Computed values

Task: estimate the r2SCAN result for Ca3Pd2In3Ge [P-62m].
Answer: nearest-neighbour Pd–In distance 2.84 angstrom, nearest-neighbour In–Ge distance 2.89 angstrom and nearest-neighbour Ca–Ge distance 3.09 angstrom

Q: What does r2SCAN give for Zr2N2Se [P63/mmc, #194]?
A: The K_0 is 160 GPa.

Q: What does r²SCAN+rVV10 give for K2Pa2Se5 [Cmce, #64]?
A: The Pa atomic magnetic moment μ(Pa) is 0.87 μB.

Q: What does r2SCAN give for fcc elemental iron?
A: The reflectance trough wavelength is 420 nm and the reflectivity at the dip is 47 %.

Task: estimate the r2SCAN result for CuMg2GaSe4 [I-42m, #121].
Answer: Bader volume averaged over Cu sites 16.2 Å³, Bader volume averaged over Mg sites 6.8 Å³, Bader volume averaged over Ga sites 14.8 Å³ and Bader volume averaged over Se sites 36.9 Å³

Task: estimate the r²SCAN+rVV10 result for Cs2NaLaCl6 [C2/m].
Answer: computed minimum direct band gap 5.38 eV

Task: estimate the r2SCAN result for CaYNi2Ge4 [Amm2].
Answer: ε_2 at 3 eV excluding the intraband (Drude) term 13 and ε_2 at 5 eV excluding the intraband (Drude) term 9.5

Task: estimate the r2SCAN result for Mg2Pt3Si [R-3m, #166].
Answer: K_0 167 GPa

Task: estimate the r2SCAN result for Mg2PdSn2 [I41/amd, #141].
Answer: real part of the dielectric function at 633 nm 12 and ε_2 at 633 nm 37

Q: What does r²SCAN+rVV10 shifted to the HSE06 gap give for BaMnBiF [P4/nmm]?
A: The long-wavelength limit of the optical refractive index n_∞ is 2.86, the high-frequency dielectric constant ε_∞ is 8.19, the n at 589 nm is 3.32, the zero-frequency electronic birefringence Δn(0) is 0.274, the Δn at 589 nm is 0.258 and the lowest photon energy with direct absorption coefficient α_dir ≥ 1 μm⁻¹ is 1.44 eV.

Task: estimate the r2SCAN result for Sr5Ga2Al3Sn [P-6m2].
Answer: K_0 40 GPa

Task: estimate the HSE06 result for K2InTiBr6 [P-1].
Answer: computed bandgap 2.3 eV

Q: What does r2SCAN give for ScRh2Sn [Fm-3m]?
A: The Rh atomic magnetic moment μ(Rh) is 0.35 μB.

Task: estimate the r2SCAN result for K4RaH6 [Cmcm, #63].
Answer: mean net atomic charge of K from Bader analysis 0.78 e, mean net atomic charge of Ra from Bader analysis 1.47 e and mean net atomic charge of H from Bader analysis -0.77 e

Task: estimate the r2SCAN result for La2Pd4AuSi3 [P-4m2].
Answer: principal EFG component V_zz at the La site -3.98 ×10²¹ V/m², η_Q(La) 0.55, La quadrupolar coupling magnitude 19.8 MHz and La NQR frequency ν_NQR (highest line) 4.11 MHz

Q: What does r2SCAN give for LaRuIrGa2 [I-4m2, #119]?
A: The K_0 is 122 GPa.

Task: estimate the r2SCAN result for HfCo4Ag [F-43m, #216].
Answer: Hf atomic magnetic moment μ(Hf) -0.37 μB, Co atomic magnetic moment μ(Co) 1.77 μB and Ag atomic magnetic moment μ(Ag) -0.05 μB

Q: What does HSE06 give for Rb2Ag2NpSe4 [C2/m]?
A: The computed bandgap is 1.4 eV.

Q: What does r2SCAN give for HfZrGe2 [Pmc21]?
A: The electron occupation of the 4p subshell per germanium atom is 2.9 and the centre of gravity of the occupied Ge 4p states with respect to the Fermi energy is -3.79 eV.

Q: What does r2SCAN give for ScMg4Ag [P4/mmm, #123]?
A: The electron occupation of the 3d subshell per scandium atom is 2.1, the centre of gravity of the occupied Sc 3d states with respect to the Fermi energy is -0.82 eV, the electron occupation of the 4d subshell per silver atom is 9.9 and the centre of gravity of the occupied Ag 4d states with respect to the Fermi energy is -5.41 eV.

Task: estimate the r²SCAN+rVV10 result for RaSeCl [Immm].
Answer: effective electron mass in the b direction 0.14 m0 and a-axis electron effective mass 4.9 m0

Task: estimate the r2SCAN result for TiPdZn6 [P4/mmm, #123].
Answer: ε_2 at 0.5 eV excluding the intraband (Drude) term 39, ε_2 at 0.75 eV excluding the intraband (Drude) term 33, ε_2 at 1 eV excluding the intraband (Drude) term 35, ε_2 at 1.25 eV excluding the intraband (Drude) term 31, ε_2 at 1.5 eV excluding the intraband (Drude) term 24 and ε_2 at 2 eV excluding the intraband (Drude) term 24

Task: estimate the r2SCAN result for Na2Cr2SnSe6 [C2/m, #12].
Answer: largest on-site spin moment (sphere-integrated) 2.91 μB

Q: What does r2SCAN give for Zr4ZnGa [I422, #97]?
A: The L* is 81, the a* coordinate in CIELAB color space is -3, the CIE b* is -1 and the CIELAB chroma is 3.

Task: estimate the r²SCAN+rVV10 result for Rb2KLuBr6 [Fm-3m, #225].
Answer: cell volume per atom 38 Å3/atom

Q: What does r2SCAN give for Bi2InO4Br [P4/mmm, #123]?
A: The cell volume per atom is 17 Å3/atom.

Task: estimate the r2SCAN result for La5Ag4Ga [P4/mmm].
Answer: C11 67.7 GPa, C12 47.4 GPa, C13 47.4 GPa, C33 69.0 GPa, C44 24.1 GPa and C66 25.6 GPa

Q: What does r2SCAN give for YbAl2S4 [Cccm]?
A: The K_0 is 46 GPa.

Q: What does r2SCAN give for Ra2TeSe [R-3m, #166]?
A: The r²SCAN energy gap without spin-orbit interaction is 2.27 eV.

Q: What does r²SCAN+rVV10 give for NaSnN [P63mc, #186]?
A: The principal EFG component V_zz at the Na site is -0.26 ×10²¹ V/m², the η_Q(Na) is 0.00, the Na quadrupolar coupling magnitude is 0.649 MHz, the Na NQR frequency ν_NQR (highest line) is 0.324 MHz, the principal EFG component V_zz at the Sn site is -21.7 ×10²¹ V/m² and the η_Q(Sn) is 0.00.

Q: What does r2SCAN give for Ti3Ga2N [P4132, #213]?
A: The free-carrier plasma energy without interband screening is 2.33 eV, the energy of the lowest-lying plasmon is 17.19 eV, the α_s (opaque sample) is 49 %, the visible transmittance T_vis at a film thickness of 10 nm is 22 % and the average interband contribution to Im(ε) in the 800–2500 nm range is 29.

Q: What does r2SCAN give for La3Pd4Al4 [Immm, #71]?
A: The La 5d PDOS at E_F (states/eV/La atom) is 0.72, the La 4f PDOS at E_F (states/eV/La atom) is 0.070, the Pd 4d PDOS at E_F (states/eV/Pd atom) is 0.11 and the Al 3p PDOS at E_F (states/eV/Al atom) is 0.35.